Simulation summary

Calculations on ReAlPb (space group No. 107) with WC yield an incompressibility of 137 GPa. Calculations on ZnSeSC₂O₆F₆ (space group No. 146) with HSE06+D3(BJ) yield an incompressibility of 13 GPa. Calculations on MgAl₂Te₄ (space group No. 166) with PET-OMat-S+D3(BJ) (machine-learned potential) yield an incompressibility of 27 GPa. With PET-MAD-S 1.6 (machine-learned potential), we obtain for CaYAgZn (space group No. 216) an incompressibility of 51 GPa. Calculations on Li₃AgBr₃I (space group No. 8) with GGA-PBEsol yield an incompressibility of 22 GPa. Calculations on BaBi (space group No. 12) with GGA-PBEsol yield an incompressibility of 28 GPa. With GGA-PBEsol, we obtain for KRbIn2As2O (space group Cm) an incompressibility of 28 GPa. With PET-MAD-S 1.6 (machine-learned potential), we obtain for RbYSTe (space group No. 160) an incompressibility of 39 GPa. Calculations on ZrNi2Hg3 (space group P6/mmm) with PET-OMat-S (machine-learned potential) yield an incompressibility of 111 GPa. Calculations on barium thioaluminate (BaAl₂S₄) (space group No. 97) with GGA-PBEsol yield an incompressibility of 37 GPa. Calculations on ZrZn₇ (space group No. 225) with PET-MAD-S 1.6 (machine-learned potential) yield an incompressibility of 79 GPa. Calculations on ZrTiSi (space group No. 139) with HSE yield an incompressibility of 143 GPa. With GGA-PBEsol, we obtain for KSc₂NbO₆ (space group No. 146) an incompressibility of 134 GPa. With PET-OMat-S (machine-learned potential), we obtain for AlIn₅P₆ (space group No. 162) an incompressibility of 71 GPa. Calculations on lutetium borate (LuBO₃) (space group No. 59) with GGA-PBEsol yield an incompressibility of 144 GPa. Calculations on Ba₂Hg₃Ga (space group No. 25) with r²SCAN yield an incompressibility of 31 GPa.